First-principles data

r2SCAN gives KPt2Se3 in R-3m, #166 a formation energy per atom of -0.75 eV atom⁻¹. PET-OMat-S (machine-learned potential) predicts that S3Sr in P-42_1m, #113 has a bulk modulus B0 of 39 GPa.